Calculated properties

Compound, Case, Functional, Remark, Result
reaction Ru(acac)3* → Ru(CH3C(O)CHC(CH2)O)(acac)2* + H* on Ru(0001) precovered with 13.2 Al per nm², "1.59 nm² cell, acac: acetylacetonate", RPBE//rev-vdW-DF2, the surface itself rearranges; the search may have missed a lower arrangement of the layer, "energy of the transition state relative to the gas-phase reactant 2.02 eV; energy of the transition state less that on the clean surface, both relative to the gas 0.73 eV"
the reaction CO2* → CO* + O* on Mo(110) precovered with 10.7 CO per nm², 1.12 nm² cell, rev-vdW-DF2, this method missed its lab check on clean surfaces' barriers; any barrier to entering the layer is left out; the saddle is mainly another motion than the bond's breaking, energy of the transition state relative to the gas-phase reactant 0.19 eV